formula, symmetry, system, functional, remark, result
Pd2Si, P-62m, "W on Si's site, the lowest of the inequivalent sites", DFT (r2SCAN), not checked against measurements, heat of solution of tungsten (references: bulk W and bulk Si) 3.67 eV
Pd, Fm-3m, "interstitial P, most stable site, P next to 6 Pd, P taken from P2 gas", PBEsol on rescaled r2SCAN geometries, "not checked against measurements; run without spin, though r2SCAN would give the crystal moments", heat of solution without zero-point correction -2.20 eV; dissolution energy with r2SCAN zero-point correction -2.14 eV
TaN (tantalum nitride), P-62m, "Mn at the N position (MnN), rich limits from the elemental reference phases or the onset of spontaneous vacancy formation, neglecting secondary compound phases", optB86b-vdW on r2SCAN geometries, not checked against measurements; may not be converged with the cell's size, "Mn impurity formation energy in the Ta-rich limit, referenced to bulk Mn 4.10 eV; Mn impurity formation energy in the N-rich limit, referenced to bulk Mn 6.78 eV"
Ti2CN, I4_1/amd, "bound O–vacancy pair, with the vacancy on the Ti site,, O with 5 NN Ti, host C off-site, incl. E_f(V_Ti) relative to pure Ti, O uptake from H2O giving off H2", PBEsol on rescaled r2SCAN geometries, not checked against measurements, heat of solution without zero-point correction 4.74 eV; dissolution energy with r2SCAN zero-point correction 4.52 eV
MoSi2 (molybdenum disilicide), I4/mmm, "Sb at the Si position (SbSi), rich limits from the elemental reference phases or the onset of spontaneous vacancy formation, neglecting secondary compound phases", RPBE on r2SCAN geometries, not checked against measurements; may not be converged with the cell's size, "Sb impurity formation energy in the Mo-rich limit, referenced to bulk Sb 1.55 eV; Sb impurity formation energy in the Si-rich limit, referenced to bulk Sb 2.24 eV"
Ni3Si, Pm-3m, "Ge on Ni's site, rich limits set by the pure elements or spontaneous vacancies, ignoring other compounds", RPBE on r2SCAN geometries, not checked against measurements, "Ge impurity formation energy in the Ni-rich limit, referenced to bulk Ge 0.67 eV; Ge impurity formation energy in the Si-rich limit, referenced to bulk Ge 0.11 eV"
WN, Pm-3m, Ir on W's site, PBEsol on r2SCAN geometries, not checked against measurements, heat of solution of iridium (references: bulk Ir and bulk W) 2.22 eV
TiAlN2, I41/amd, "V on Al's site, an ordered alloy", DFT (r2SCAN), not checked against measurements, heat of solution of vanadium (references: bulk V and bulk Al) -0.55 eV
NbAl3 (niobium trialuminide), I4/mmm, "Cu at the Al position (CuAl), energetically preferred site among the inequivalent ones", DFT (r2SCAN), not checked against measurements, heat of solution of copper (references: bulk Cu and bulk Al) 0.72 eV
TiSi2, Cmcm, "Cr on Ti's site, rich limits set by the pure elements or spontaneous vacancies, ignoring other compounds", optB86b-vdW on r2SCAN geometries, not checked against measurements, "Cr impurity formation energy in the Ti-rich limit, referenced to bulk Cr 2.04 eV; Cr impurity formation energy in the Si-rich limit, referenced to bulk Cr 0.35 eV"
an extra Y atom in amorphous sp²-bonded BN, -, "charge +1, Fermi level at mid-gap, mean over cells' lowest sites", DFT (r2SCAN), not checked against measurements; the glass is a bond-switching model; the glass settled further in some cells, incorporation energy with respect to bulk Y -2.06 eV; incorporation energy relative to an isolated Y atom -6.17 eV
MoC, P-6m2, interstitial Be, RPBE on r2SCAN geometries, not checked against measurements, E_sol(Be) vs. bulk Be 0.46 eV
WSi2, I4/mmm, Zr on Si's site, PBEsol on r2SCAN geometries, not checked against measurements; may not be converged with the cell's size, heat of solution of zirconium (references: bulk Zr and bulk Si) 2.48 eV
Mo3Al, Pm-3n, "Mg on Mo's site, rich limits set by the pure elements or spontaneous vacancies, ignoring other compounds", PBEsol on r2SCAN geometries, not checked against measurements, "Mg impurity formation energy in the Mo-rich limit, referenced to bulk Mg 1.90 eV; Mg impurity formation energy in the Al-rich limit, referenced to bulk Mg 1.58 eV"
glassy GeS2, -, "one Kr atom, most stable site in a single supercell, center 2.97 Å from the nearest unperturbed host atom, shortest guest–host distance d(Kr–S) = 3.50 Å", r2SCAN+rVV10, not checked against measurements; a learned potential made the glass, incorporation energy relative to the isolated gas species (negative if bound) -0.07 eV; ZPE correction to E_sol 0.01 eV
PtAl2, Fm-3m, "Ag on Al's site, rich limits set by the pure elements or spontaneous vacancies, ignoring other compounds", DFT (r2SCAN), not checked against measurements, "Ag impurity formation energy in the Pt-rich limit, referenced to bulk Ag 0.29 eV; Ag impurity formation energy in the Al-rich limit, referenced to bulk Ag 1.74 eV"
RuSi (ruthenium monosilicide), Pm-3m, "Mn at the Ru position (MnRu), rich limits from the elemental reference phases or the onset of spontaneous vacancy formation, neglecting secondary compound phases", optB86b-vdW on r2SCAN geometries, not checked against measurements, "Mn impurity formation energy in the Ru-rich limit, referenced to bulk Mn -0.23 eV; Mn impurity formation energy in the Si-rich limit, referenced to bulk Mn -0.83 eV"
Ni2Al3, P-3m1, "bound F–vacancy pair, with the vacancy on the Ni site,, F neighboring 2 Al, incl. Ni vacancy formation, μ_F from HF with H2 as product, μ_Ni from pure Ni", PBEsol on rescaled r2SCAN geometries, not checked against measurements, heat of solution without zero-point correction 1.52 eV; dissolution energy with r2SCAN zero-point correction 1.46 eV
W2C (ditungsten carbide), P-31m, "bound N–vacancy pair, with the vacancy on the C site,, lowest-energy C site, N with 6 W neighbours, incl. vacancy formation energy, N from NH3 with H2 as by-product, μ(C) from elemental C", DFT (r2SCAN), not checked against measurements, heat of solution without zero-point correction 0.90 eV; solution energy E_sol including zero-point energy 0.48 eV
Ta4N3, I4/mmm, "W interstitial defect (W_i), rock-salt (B1) derivative with ordered vacancies", DFT (r2SCAN), not checked against measurements; the ideal crystal is unstable in this method, E_sol(W) vs. bulk W 9.23 eV
Ti2AlN, P6_3/mmc, "F interstitial defect (F_i), most favorable position, F surrounded by 3 Al and 2 Ti atoms, with respect to F in gaseous F2", DFT (r2SCAN), not checked against measurements, heat of solution without zero-point correction -2.68 eV; solution energy E_sol including zero-point energy -2.66 eV
K_i in amorphous Ta4N, -, "inserted into the largest voids, then relaxed, average over sites", RPBE on r2SCAN geometries, not checked against measurements; a learned potential made the glass, incorporation energy with respect to bulk K 4.84 eV
TaB2 (tantalum diboride), P6/mmm, Mn interstitial defect (Mn_i), optB86b-vdW on r2SCAN geometries, not checked against measurements; it pushes an atom of B off its site, E_sol(Mn) vs. bulk Mn 5.00 eV
MoN (molybdenum mononitride), Pnma, Ir interstitial defect (Ir_i), DFT (r2SCAN), "not checked against measurements; the perfect host can distort, which makes this less sure", E_sol(Ir) vs. bulk Ir 8.50 eV
HfC, Fm-3m, "Zn on C's site, rich limits set by the pure elements or spontaneous vacancies, ignoring other compounds", PBEsol on r2SCAN geometries, not checked against measurements, "Zn impurity formation energy in the Hf-rich limit, referenced to bulk Zn 2.37 eV; Zn impurity formation energy in the C-rich limit, referenced to bulk Zn 3.58 eV"
an extra Pt atom in amorphous Ni50Ta50, -, "relaxed from the largest voids, mean over sites", DFT (r2SCAN), not checked against measurements; a learned potential made the glass, incorporation energy with respect to bulk Pt -0.58 eV; solution energy at the transition state of the lowest-barrier hop (bulk Pt reference) 1.16 eV
Y_i in amorphous Si2N2O, -, "charge state +1, EF at midgap, averaged over the lowest-energy site of each cell", HSE06 on r2SCAN geometries, not checked against measurements; a learned potential made the glass; the guest binds to a flaw of the glass in some cells; the glass settled further in some cells, incorporation energy relative to an isolated Y atom -6.58 eV
TaC (tantalum carbide), Fm-3m, "bound S–vacancy pair, with the vacancy on the C site,, S coordinated by 6 Ta and 12 C, vacancy formation energy included, S from H2S releasing H2, removed C referenced to elemental C", r2SCAN+rVV10 on rescaled r2SCAN geometries, not checked against measurements, heat of solution without zero-point correction 1.68 eV; dissolution energy with r2SCAN zero-point correction 1.61 eV
RhSi (rhodium silicide), Pnma, "Ca at the Si position (CaSi), rich limits from the elemental reference phases or the onset of spontaneous vacancy formation, neglecting secondary compound phases", RPBE on r2SCAN geometries, not checked against measurements, "Ca impurity formation energy in the Rh-rich limit, referenced to bulk Ca 1.09 eV; Ca impurity formation energy in the Si-rich limit, referenced to bulk Ca 2.67 eV"
RhAl (rhodium aluminide), Pm-3m, "Zr at the Al position (ZrAl), rich limits from the elemental reference phases or the onset of spontaneous vacancy formation, neglecting secondary compound phases", DFT (r2SCAN), not checked against measurements, "Zr impurity formation energy in the Rh-rich limit, referenced to bulk Zr -1.05 eV; Zr impurity formation energy in the Al-rich limit, referenced to bulk Zr 0.73 eV"
Nb4N3, I4/mmm, Ni interstitial defect (Ni_i), RPBE on r2SCAN geometries, not checked against measurements, E_sol(Ni) vs. bulk Ni 2.03 eV
TaSi2 (tantalum disilicide), P6_222, Bi at the Ta position (BiTa), DFT (r2SCAN), not checked against measurements, heat of solution of bismuth (references: bulk Bi and bulk Ta) 7.23 eV